Crystal & Space group & Theory & Total magnetic moment per atom [μB/atom] \\
\hline
monoclinic Zn2BeO3 & Cc & r²SCAN & 0.0 \\
Bi2TeO6 & Cmce & r²SCAN & 0.0 \\